Computed values

crystal  space group  method  result  experiment
Be2AsI  I-42d, tetragonal  r²SCAN+rVV10  mass per unit volume 4.40 g/cm^3; cohesive energy 3.34 eV per atom  -
CuGaSi2As4  I-42m  r2SCAN  mass per unit volume 4.82 g/cm^3; ΔE vs. competing phases 30 meV per atom; cohesive energy 3.61 eV per atom  -
nickel scandium nitride (NiSc4N3)  P4mm, tetragonal  r2SCAN  mass per unit volume 4.65 g/cm^3; cohesive energy 6.08 eV per atom; electronic DOS g(EF) 0.192 per eV per atom  -
WAlP2S  P-3m1, trigonal  rev-vdW-DF2  mass per unit volume 5.52 g/cm^3; ΔE vs. competing phases 67 meV per atom  -
V11ReSi4  P-4m2  r2SCAN  mass per unit volume 6.95 g/cm^3; ΔE vs. competing phases 4 meV per atom; cohesive energy 5.40 eV per atom; electronic DOS g(EF) 1.14 per eV per atom  -
Cu2O  Cmce  r²SCAN+U  mass per unit volume 6.35 g/cm^3; ΔE vs. competing phases 71 meV per atom  Cu2O (cuprite, Pn-3m): density 6.14 g/cm³ (from specific gravity)
Li4TeO5  I4/m  r2SCAN  mass per unit volume 4.27 g/cm^3; ΔE vs. competing phases 21 meV per atom; cohesive energy 4.16 eV per atom  -
intermetallic MnPd5  Cmmm, orthorhombic  r2SCAN  mass per unit volume 10.90 g/cm^3; ΔE vs. competing phases -4 meV per atom; cohesive energy 4.21 eV per atom; electronic DOS g(EF) 0.71 per eV per atom  -
zinc tin oxide (ZnSn3O6)  Ia-3, cubic  r2SCAN  mass per unit volume 6.56 g/cm^3; ΔE vs. competing phases 292 meV per atom; cohesive energy 4.27 eV per atom; electronic DOS g(EF) 0.21 per eV per atom  -
B1 YS  -  r2SCAN  mass per unit volume 4.76 g/cm^3; ΔE vs. competing phases -26 meV per atom; cohesive energy 5.79 eV per atom; electronic DOS g(EF) 0.45 per eV per atom  density 4.92 g/cm³ (cubic)
Sr3HgHf2Zr2O12  P1, triclinic  r2SCAN  mass per unit volume 7.31 g/cm^3; ΔE vs. competing phases 29 meV per atom; cohesive energy 6.50 eV per atom  -
CuInSiTe4  I-4, tetragonal  r2SCAN  mass per unit volume 5.53 g/cm^3; ΔE vs. competing phases 16 meV per atom; cohesive energy 3.10 eV per atom  -
BaBi3O4SeI  Pmn2_1, orthorhombic  r2SCAN  mass per unit volume 7.51 g/cm^3; ΔE vs. competing phases 23 meV per atom; cohesive energy 3.90 eV per atom  -
titanium niobium telluride (TiNbTe)  P4/nmm, tetragonal  r²SCAN+rVV10  mass per unit volume 6.95 g/cm^3; cohesive energy 5.22 eV per atom; electronic DOS g(EF) 0.782 per eV per atom  -
intermetallic Re5Os8Cu  P-6m2, hexagonal  r2SCAN  mass per unit volume 21.10 g/cm^3; ΔE vs. competing phases 75 meV per atom; cohesive energy 7.63 eV per atom; electronic DOS g(EF) 0.53 per eV per atom  -
Fe2CoNi  P4/mmm  r2SCAN  mass per unit volume 8.33 g/cm^3; ΔE vs. competing phases 75 meV per atom; cohesive energy 4.76 eV per atom; electronic DOS g(EF) 1.07 per eV per atom  -
Na4SrFe3(PO4)4  Pm, monoclinic  r²SCAN+U  mass per unit volume 3.66 g/cm^3; ΔE vs. competing phases 38 meV per atom  -
Bi2Ti2O7  Ima2  r²SCAN+U  mass per unit volume 7.25 g/cm^3; ΔE vs. competing phases 13 meV per atom  -
hexagonal Laves phase MoBe2  -  PBEsol  mass per unit volume 6.19 g/cm^3; ΔE vs. competing phases -106 meV per atom; electronic DOS g(EF) 0.33 per eV per atom  density 6.058 g/cm³ (X-ray density)
copper tantalum niobium oxide (Cu2Ta3NbO11)  Cc, monoclinic  r²SCAN+U  mass per unit volume 7.44 g/cm^3; ΔE vs. competing phases 27 meV per atom  -
Cu3Mg4Hg4Ga3Te14  C222, orthorhombic  r2SCAN  mass per unit volume 5.83 g/cm^3; ΔE vs. competing phases 30 meV per atom; cohesive energy 2.64 eV per atom  -
sodium gallium tin oxide (NaGaSnO4)  Pnma, orthorhombic  r2SCAN  mass per unit volume 5.92 g/cm^3; ΔE vs. competing phases 35 meV per atom; cohesive energy 4.59 eV per atom  -
ZnInNS  Pmn2_1, orthorhombic  r²SCAN+rVV10  mass per unit volume 5.46 g/cm^3; ΔE vs. competing phases 38 meV per atom; cohesive energy 3.58 eV per atom  -
niobium arsenide (NbAs)  I4_1md, tetragonal  r2SCAN  mass per unit volume 7.92 g/cm^3; ΔE vs. competing phases -107 meV per atom; cohesive energy 5.44 eV per atom; electronic DOS g(EF) 0.06 per eV per atom  density 7.93 g/cm³ (tetragonal)